Computed values

ZnHg3CdTe5 (R3m) by r2SCAN => calculated energy separation between the highest filled and lowest empty states 0.000 eV
Ge5Si9C2 (Cm) by optB88-vdW => calculated energy separation between the highest filled and lowest empty states 0.000 eV